Calculated properties

Crystal, Case, Method, Remark, ΔE_ads for the molecularly adsorbed state (negative = stable) [eV]
"amorphous SiO2 after drying, with exposed, strained Si and a free OH coverage of 1.4 per nm²", "Mo(CO)6 adsorbed, supercell area of 1.45 nm²", optB88-vdW//r²SCAN+rVV10, not checked against measurements; one patch of a glass that a learned potential made; the slab has a lower form, -0.83